{"compound": "cobalt oxide Co2O", "space_group": "Pnnm", "method": "HSE06", "net magnetic moment μ [μ_B/atom]": 1.5}